compound; space group; functional; result
YIrIn2; Cmcm; DFT-r2SCAN; resistivity times mean free path along worst axis 17.7 ×10⁻¹⁶ Ω m²
K3YSb2Se6; C2/m; r2SCAN+rVV10; "electrons per atom (filled shells, K 3p) 6.0; band centre from the valence band top (filled shells, K 3p) -13.71 eV; electrons per atom (filled shells, Y 4d) 1.7; electrons per atom (filled shells, Sb 5s) 2.0; band centre from the valence band top (filled shells, Sb 5s) -7.86 eV; electrons per atom (filled shells, Sb 5p) 2.3"